Formula; Symmetry; System; Method; Remark; Result
splitting of surface-bound HCOOH into surface-bound COOH and H on the rhodium (211) surface already carrying 1.7 ethylcyclopentadienyl ligands per square nanometer; -; A = 1.78 nm²; harmonic transition-state theory on optB88-vdW//rev-vdW-DF2; the same calculation in rev-vdW-DF2 missed its lab check on clean surfaces' barriers; "log10 of the forward rate constant in s⁻¹ at 200 °C 10.7; log10 of the forward rate constant in s⁻¹ at 300 °C 11.0; log10 of the forward rate constant in s⁻¹ at 400 °C 11.2; 300 °C reverse rate constant per site at unit coverages, log10(k/s⁻¹) 5.4"
MoSi2 (molybdenum disilicide); I4/mmm; chromium substituting for silicon, chemical potentials bounded by the elemental phases or spontaneous vacancy formation, competing compounds not considered; PBEsol on r2SCAN geometries; "not checked against measurements; may not be converged with the cell's size"; "solution energy of Cr under Mo-rich conditions, relative to bulk Cr 1.87 eV; solution energy of Cr under Si-rich conditions, relative to bulk Cr 2.77 eV"
the reaction HCO* → CH* + O* on Si-terminated Mo3Si(110) precovered with 11.1 C per nm²; -; 1.35 nm² cell; rev-vdW-DF2; "the layer has a lower arrangement that the search missed; the surface itself rearranges; counts from the reactant's rearranged layer; may include a further rebuilding of the surface"; "transition-state C–O bond length for the bond being broken 2.19 angstrom; abs(ν_imag) at the TS, rigid slab 235 cm^-1; net adsorbate charge at the transition state from Bader analysis -2.11 e; ZPE correction to the forward barrier -0.06 eV"
zinc-blende GaAs; F-43m; Se on As's site next to a vacancy of As, net spin 0 μB at charge +2 and 1 μB at charge +1; HISS; "one charge is never the lowest (negative U); the pair isn't bound at some charges; one vibration describes it poorly; such barriers missed their lab check, and real ones can be far lower"; "nonradiative electron capture barrier in the Marcus approximation, charge state +2 before capture 0.04 eV; height of the crossing point above the initial-state minimum in the configuration coordinate diagram, hole capture at q = +1 0.14 eV; Marcus barrier for valence-band hole capture by the +1 charge state 0.03 eV"
transition state of the gas-phase oxygen transfer Rh(acac)(cod) + N2O → RhO(acac)(cod) + N2; -; "triplet path; acac: acetylacetonate, cod: 1,5-cyclooctadiene"; ωB97X-D3(BJ); -; "imaginary frequency magnitude 581 cm^-1; Hirshfeld fragment charge (first reactant) 0.41 e; Nα − Nβ on the first reactant fragment 0.79"
bare (0001) β-Si3N4; -; "surface Si atom (bonded to 3 N, and to O of the adsorbate; 0.3 Å below the adsorbate-free surface's top heavy atom; Si-N 1.61 to 1.80 Å, Si-adsorbate O 1.71 Å) beside intact adsorbed CoCp(CO)2, coverage 0.67 × 10¹⁴ cm⁻²"; r2SCAN ΔSCF on r2SCAN+rVV10 geometries; "its lab check passed, but had no case like this; the surface is metastable, as it has a lower form"; "Si 2p3/2 binding energy (referenced to the vacuum level of the adsorbate-free surface, calibrated to one measured line) 106.79 eV; Si 2p3/2 binding energy shift relative to the substrate peak -0.02 eV; initial-state component of the Si 2p3/2 binding energy shift with respect to the substrate line -0.11 eV; final-state contribution to the Si 2p3/2 core-level shift relative to the substrate peak 0.09 eV"
reaction WOCl4* + H* → WOCl3* + HCl* on Si-terminated tetragonal WSi2(112) precovered with 7.2 H per nm²; -; A = 1.24 nm²; optB88-vdW//rev-vdW-DF2; "the same calculation in rev-vdW-DF2 missed its lab check on clean surfaces' barriers; the barrier may be too high, as the path starts above the reactants' lowest state; the layer rearranges into a higher form than its reference, and a lower one may exist; the clean surface's value is doubtful; the barrier may be too low, as DFT didn't follow the whole path; the clean surface was searched harder than the layer; DFT didn't follow the whole path; further bonds break past the saddle"; coverage-induced shift of the transition-state energy from its clean-surface value, both relative to the gas phase 1.17 eV
oxidation of the Si-Si bond in the silicon cluster model Si(SiH3)(OH)2-SiH3 by H2O2 in aqueous solution; -; single-step oxidation, etchant concentration 1 mol L⁻¹, no added explicit H2O; ωB97M-V/SMD//B3LYP-D4; "this method missed its lab check; probably too high, as this functional overestimates saddles with a long O-O bond"; relative Gibbs energy of the TS referenced to separated reactants (2 Si-O bonds formed, Si-Si bond broken, O-O bond broken, H transferred, 25 °C) 135.0 kJ mol⁻¹
gaseous Cu(Me-amd)2; -; name: bis(N,N'-dimethylacetamidinato)copper; G0W0@ωB97X-D3(BJ)//ωB97X-D3(BJ); not checked against measurements; "ionisation energy of occupied level 37, counted from the highest, degenerate levels grouped 22.6 eV; ionisation energy of occupied level 38, counted from the highest, degenerate levels grouped 23.5 eV; ionisation energy of occupied level 39, counted from the highest, degenerate levels grouped 26.0 eV; ionisation energy of occupied level 40, counted from the highest, degenerate levels grouped 28.6 eV"
5-layer WSe2 with AbA BcB AbA CaC AcA stacking; -; registry given bottom first, anions in caps; optB86b-vdW; "not checked against measurements; sensitive to the choice of valence shells"; areal binding energy per interlayer interface 24.98 meV/Å^2
Ge on Si's site near the interface of SiO2 on Si0.75Ge0.25(001) strained to Si; -; 1.6 Å into the amorphous SiO2 from interface 2, at a site bonded to 4 O, Fermi level at the VBM of Si0.75Ge0.25, against Ge and Si; HISS; "one site in one model; not checked against measurements"; formation energy, charge state 0 3.90 eV
hydroxylated α-Al2O3(0001), with 15.3 bridging OH per nm²; -; "band of the antisymmetric deformation of CH3 bonded to Si (mixed with the antisymmetric deformation of CH3 bonded to N; 4 modes per cell) at the reacting site before the step O-H* + O-SiMe2(NMe2)* → (O)2SiMe2* + HNMe2 (earlier: SiMe2(NMe2)2 binds at O-H and loses NMe2 as HNMe2), 1.4 nm² cell"; DFT-PBEsol; such values missed their lab check in r2SCAN+rVV10; intensity-weighted average harmonic wavenumber 1402 cm^-1
C (carbon); Fd-3m; substitutional platinum, net magnetization 2 μB (q = 0), 3 μB (q = -1), metastable geometry for q = 0; DD-r2SCAN; such values missed their lab check; "Franck–Condon shift dFC in charge state 0, from the geometry of charge state -1 0.21 eV; dimensionless Huang–Rhys coupling constant S for the defect relaxing in charge state 0 from its charge -1 geometry 5.7; effective vibrational quantum ħΩ at charge 0 along the generalized coordinate Q between charge states 0 and -1 38 meV; Franck–Condon shift dFC in charge state -1, from the geometry of charge state 0 0.20 eV; dimensionless Huang–Rhys coupling constant S for the defect relaxing in charge state -1 from its charge 0 geometry 5.5; effective vibrational quantum ħΩ at charge -1 along the generalized coordinate Q between charge states 0 and -1 36 meV"
amorphous InGaZnO_x (In/Ga/Zn molar ratio 2/3/1); -; "Zn atom (bonded to 4 O; 3.43 Å from the defect) at interstitial H (charge -1; as a hydroxyl; nearest metals Ga at 2.3 Å, In at 2.7 Å, In at 2.8 Å, In at 3.1 Å and Ga at 3.2 Å)"; DFT (r2SCAN); "such values missed their lab check; a learned potential made the glass; it may ionize in a larger cell; metals trap two of the electrons, and in HSE06 such forms are almost never as stable as charge +1; the sign means little, as η is near 1"; "zinc-67 quadrupolar coupling C_Q 26.5 MHz; EFG asymmetry parameter η 0.93"
WC; P-6m2; Os migration by the vacancy mechanism, on W's site, paired with a vacancy of W; DFT (r2SCAN); this method missed its lab check; Ea for diffusion at constant cv 3.98 eV
low-density a-InGaZnO4 model with ρ = 4.75 g·cm⁻³; -; O atom (of those within 4 Å) whose 1s level changes most at an O vacancy (charge 0); r2SCAN ΔSCF; "not checked against measurements; a learned potential made the glass; some sites aren't minima in HSE06; some sites include a lasting rearrangement of the glass"; "O 1s BE shift vs. the defect-free film's O mean (average of 32 sites) -0.19 eV; XPS binding-energy shift of O 1s from the oxygen average in the defect-free film (lowest value among 32 sites) -1.01 eV; ΔBE(O 1s) relative to the O mean in the defect-free film (max of 32 sites) 0.66 eV; intersite spread in the chemical shift of the O 1s photoelectron binding energy (1σ, 32 sites) 0.45 eV"
F-covered monoclinic ZrO2(-111), 18.0 F atoms/nm²; -; ligand transfer F* + SiCl(CH3)3 → Cl* + SiF(CH3)3, which hands Cl to a top Zr atom (originally bonded to 5 F and 3 O), cell area 1.33 nm²; RPBE//r2SCAN+rVV10; "not checked against measurements; the starting site has a lower form; the surface is metastable, as it has a lower form"; "reactant adsorption energy before reaction (negative means binding) 0.40 eV; final-state energy before desorption, relative to the separated reactants 0.92 eV; energy of reaction from isolated reactants to desorbed products, with the surface in its most stable structure found 0.21 eV"
VN; P-6m2; dissolved Pt, rich limits set by the pure elements or spontaneous vacancies, ignoring other compounds; DFT (r2SCAN); "this method missed its lab check; this route is in doubt"; "activation energy for V-vacancy-mediated diffusion at equilibrium under V-rich conditions, referenced to the most stable site 6.54 eV; activation energy for V-vacancy-mediated diffusion at equilibrium under N-rich conditions, referenced to the most stable site 3.83 eV"
amorphous Ga-Zn oxide (Ga:Zn = 2:1); -; "Ga atom (neighbours O at 1.83, 1.84, 1.88 and 1.92 Å; nearest metal Ga at 3.09 Å; 2.63 Å from the defect) at an O vacancy (charge +2; the missing O was bonded to 2 Ga and 1 Zn; nearest metals Ga at 2.3 Å, Ga at 2.5 Å, Ga at 2.6 Å, Zn at 3.1 Å and Ga at 3.4 Å)"; LAK ΔSCF on r2SCAN geometries; "not checked against measurements; a learned potential made the glass; without the cell's charged background, about 0.2 eV higher per unit of positive charge"; EB(Ga 2p) − ⟨EB(Ga 2p, defect-free film)⟩ 0.48 eV
Si dangling bond (backed by one Ge, one O and one Si) with added NH2 near the interface of HfO2/SiO2 on Si0.5Ge0.5(001) strained to Si; -; 0.6 Å into the Si0.5Ge0.5 from interface 1, its upper (001) face against SiO2; hybrid DFT (HSE06); "one site in one model; the site was built around H, so may be tight; a lower structure may be missing; not checked against measurements"; "NH2 binding energy (positive = bound) vs. the free radical, charge state 0 before and after 3.88 eV; Eb (positive = bound) vs. free NH2 radical, EF = E_VBM of Si0.5Ge0.5 3.88 eV; energy to remove the bound NH2 as a free radical, with EF at mid-gap of Si0.5Ge0.5 3.88 eV; Eb (positive = bound) vs. free NH2 radical, EF = E_CBM of Si0.5Ge0.5 3.88 eV"
initially bare Si(111), with adatoms and rest atoms (2×2), after adsorbing 15.6 Cl per nm²; -; reaction HCl(g) → Cl(surface) + 1/2 H2(g), 1.53 nm² cell; r2SCAN+rVV10; "this method missed its lab check on metals; a rebuilt layer, which a real surface needn't reach"; mean energy change of the reaction on going from zero to this coverage -1.09 eV
C-type yttrium oxide; -; aluminum substituting for yttrium next to the oxygen self-interstitial, defect charge +2, C1 point symmetry; HSE06 at r2SCAN's lattice; -; "mean separation of the defect's oxygen atom from 2 neighbouring oxygen atoms 1.419 angstrom; average distance between the defect Al atom and 3 neighboring O atoms 1.861 angstrom"
amorphous In-Ga oxide (In:Ga = 1:2); -; O atom (bonded to 1 In and 2 Ga at 1.86 to 2.20 Å), defect-free, quenched sample 5; DFT (r2SCAN); "such values missed their lab check; a learned potential made the glass"; "¹⁷O NMR quadrupolar coupling parameter C_Q 4.06 MHz; EFG asymmetry parameter η 0.44"
cubic BN (F-43m) with Sn on 6.25% of the B sites (5.3×10²¹ cm⁻³); -; periodic array of neutral dopants, at the undoped r2SCAN lattice, no spin-orbit coupling; LAK on r2SCAN geometries; not checked against measurements; "band velocity at the Fermi surface normalized to the undoped band's (corrected for the dopant array's band folding) 0.83; Bloch character of the unfolded band at the Fermi energy 71 %; site-projected band weight on Sn (Fermi surface) 18 %; contribution of the replaced host atom to the band at the Fermi surface before doping 4.2 %"
p(2×1)-O/Mo(110) (0.5 ML, threefold hollow); -; "surface Mo atom (bonded to O and 10 Mo, and to Cl of the adsorbate; 1.1 Å below the adsorbate-free surface's top heavy atom; one of 2 alike) beside the adsorbed product of the step MoO2Cl2 → MoO2Cl* + Cl*, coverage 0.89 × 10¹⁴ cm⁻²"; r2SCAN on r2SCAN+rVV10 geometries; the product may have lower forms; "Bader effective charge of molybdenum in the ground state 0.47 e; Bader charge on core-ionised Mo, counting the hole's positive charge 0.03 e; difference between the highest and lowest initial-state Mo 3d5/2 shifts of like atoms 0.11 eV"
gas-phase reaction WCl2I3 + HI → WClI4 + HCl; -; -; transition-state theory with Eckart tunneling on ωB97M-V//ωB97X-D3(BJ); "this method missed its lab check on rates; strong spin-orbit coupling is left out"; "log10 rate constant (cm3 molecule-1 s-1, 100 °C, high-P limit) -19.1; log10 rate constant (cm3 molecule-1 s-1, 200 °C, high-P limit) -18.1; log10 rate constant (cm3 molecule-1 s-1, 300 °C, high-P limit) -17.3; log10 rate constant (cm3 molecule-1 s-1, 400 °C, high-P limit) -16.8"
CO2* → CO* + O* on the Al-terminated Ni2Al3(10-11) surface; -; -; rev-vdW-DF2; -; "transition-state C–O bond length for the bond being broken 1.49 angstrom; abs(ν_imag) at the TS, rigid slab 103 cm^-1; net adsorbate charge at the transition state from Bader analysis -1.99 e; ZPE correction to the forward barrier -0.04 eV"
GeTe (germanium telluride); R3m; polar rhombohedral structure, in hydrostatic tension; DFT (r2SCAN); -; "relative volume change at 5% mean linear strain 14.9 %; relative volume change at 6% mean linear strain 17.5 %"
amorphous HfO2 with a surface OH density of 6.7 nm⁻²; -; "Br atom (bonded to Hf of the surface; accepting an H bond from O) of reacted SiBr4 (split into Br3Si (on O) and Br (on Hf)), coverage 0.84 × 10¹⁴ cm⁻²"; r2SCAN+rVV10; "one small patch, and a learned potential made the glass; other products may be lower"; "Br–Hf bond length to the surface 2.68 angstrom; H-to-acceptor distance in the hydrogen bond received from oxygen 2.70 angstrom; height relative to the topmost heavy atom of the surface before adsorption -0.6 angstrom"
gaseous SnCl2(NEt2); -; name: dichloro(diethylamido)tin; binary-encounter-Bethe (BEB) theory on G0W0 levels//ωB97X-D3(BJ); not checked against measurements; electron energy at the ionization cross section maximum 68 eV
rutile TiO2; P42/mnm; Hg on Ti's site, net spin 0 μB at charge +2 and 1 μB at charge +1; DFT (r2SCAN); "one charge is never the lowest (negative U); depends on the cell's size"; "offset ΔQ of the potential energy curve minima for charge states +2 and +1 1.50 amu^½ Å; largest atomic displacement between the +2 and +1 charge states 0.11 angstrom"
O vacancy near the interface of a SiO2 layer on the polar faces of Al0.25Ga0.75N; -; 3.0 Å into the amorphous SiO2 from interface 1, the metal face, (0001), of Al0.25Ga0.75N against SiO2, total charge 0, reaction: Si-Si + a free H atom → Si• + H-Si, or a bridge of H; hybrid DFT (HSE06); "one path at one site in one model; not checked against measurements"; "EIS relative to neutral site + free H atom 0.06 eV; saddle-point energy relative to the neutral site and a free H atom 0.27 eV; E_final (ref. neutral site + isolated H atom) -0.55 eV"